vapor-phase ligand metathesis of Al(CH₃)₂Cl with AlH₃ giving AlH(CH₃)₂ and AlH₂Cl by collision-limit rate theory on PBE0-D3(BJ)//ωB97X-D3(BJ) (remark: not checked against measurements; no saddle was found, and the real rate may be far lower; the pair may be trapped as a complex) => log10 of an upper limit on the rate constant (cm³ molecule⁻¹ s⁻¹) at 100 °C in the high-pressure limit -10.1, log10 of an upper limit on the rate constant (cm³ molecule⁻¹ s⁻¹) at 200 °C in the high-pressure limit -9.8, log10 of an upper limit on the rate constant (cm³ molecule⁻¹ s⁻¹) at 300 °C in the high-pressure limit -9.7, log10 of an upper limit on the rate constant (cm³ molecule⁻¹ s⁻¹) at 400 °C in the high-pressure limit -9.5
the gas-phase ligand exchange NbF5 + AlI3 → NbF4I + AlFI2 by collision-limit rate theory on PBE0-D3(BJ)//ωB97X-D3(BJ) (remark: not checked against measurements; no saddle was found, and the real rate may be far lower) => log10 of an upper limit on the rate constant (cm³ molecule⁻¹ s⁻¹) at 100 °C in the high-pressure limit -10.5, log10 of an upper limit on the rate constant (cm³ molecule⁻¹ s⁻¹) at 200 °C in the high-pressure limit -10.1, log10 of an upper limit on the rate constant (cm³ molecule⁻¹ s⁻¹) at 300 °C in the high-pressure limit -9.9, log10 of an upper limit on the rate constant (cm³ molecule⁻¹ s⁻¹) at 400 °C in the high-pressure limit -9.8
formation of Sc(SiH₂Cl)Cl₂ from ScCl₃ and SiH₂ via gas-phase insertion by collision theory for hard spheres 5 Å across (remark: not checked against measurements; no saddle was found, and the real rate may be far lower; may be far slower at low pressure) => log10 of an upper limit on the rate constant (cm³ molecule⁻¹ s⁻¹) at 100 °C in the high-pressure limit -9.4, log10 of an upper limit on the rate constant (cm³ molecule⁻¹ s⁻¹) at 200 °C in the high-pressure limit -9.3, log10 of an upper limit on the rate constant (cm³ molecule⁻¹ s⁻¹) at 300 °C in the high-pressure limit -9.3, log10 of an upper limit on the rate constant (cm³ molecule⁻¹ s⁻¹) at 400 °C in the high-pressure limit -9.2